DFT results

formula & symmetry & theory & result \\
\hline
tetragonal TaKCl$_2$F$_4$ & P4$_2$/mcm & r2SCAN shifted to the HSE06 gap & zero-frequency electronic refractive index 1.59; ε$_∞$ 2.54; refractive index n (λ = 589 nm) 1.62; birefringence Δn at long wavelengths 0.079; birefringence Δn at 589 nm 0.089; V$_d$ 38 \\
orthorhombic Ag$_4$Pd$_3$Sr$_2$ & Fmmm & r2SCAN meta-GGA & nearest-neighbour Pd–Pd distance 2.73 Å; nearest-neighbour Ag–Ag distance 2.78 Å; nearest-neighbour Sr–Ag distance 3.23 Å \\
orthorhombic Ir$_3$Fe & Imm2 & r2SCAN meta-GGA & heat of formation -0.11 eV/atom \\
Ti8Ir2Ga & C2/m & r2SCAN meta-GGA & total magnetic moment per atom 0.00 Bohr magnetons per atom \\
tetragonal RuCePO & P4/nmm & r2SCAN meta-GGA & electron occupation of the 3p subshell per phosphorus atom 3.4; normalized first moment of the occupied P 3p projected density of states about E$_F$ -4.39 eV; electron occupation of the 2p subshell per oxygen atom 4.6; normalized first moment of the occupied O 2p projected density of states about E$_F$ -4.74 eV \\
cubic InPt$_4$Dy & F-43m & r2SCAN meta-GGA & CIE L* 81; CIELAB a* -6; b* value 3; C* value in CIELAB color space 7 \\
tetragonal AlZn$_2$Ta & P4/mmm & r2SCAN meta-GGA & imaginary part of the interband dielectric function at 0.5 eV 15; imaginary part of the interband dielectric function at 0.75 eV 13; imaginary part of the interband dielectric function at 1 eV 9.0; imaginary part of the interband dielectric function at 1.25 eV 8.7; imaginary part of the interband dielectric function at 1.5 eV 11; imaginary part of the interband dielectric function at 2 eV 17 \\
rhombohedral K$_2$PdO$_6$H$_6$ & R-3 & r2SCAN meta-GGA & avg. Bader charge (K) 0.87 e; avg. Bader charge (Pd) 1.54 e; avg. Bader charge (O) -1.13 e; avg. Bader charge (H) 0.58 e \\